Computed values

* AuBaGa₂Ni [P4/nmm, No. 129]: r2SCAN meta-GGA DOS at E_F with SOC 0.54 per eV per atom
* Cd(OH)F [P212121]: r²SCAN shifted to the HSE06 gap long-wavelength limit of the optical refractive index n_∞ 1.66, ε_inf 2.75, n at 589 nm 1.68, Δn(λ → ∞) 0.021, double refraction for 589 nm light 0.025, V-number 45
* LiPaBr6 [C2/m]: HSE06 hybrid DFT calculated electronic band gap 3.32 eV
* CrGa₂Rh₃ [P3̄m1, No. 164]: r2SCAN meta-GGA calculated electronic band gap 0.00 eV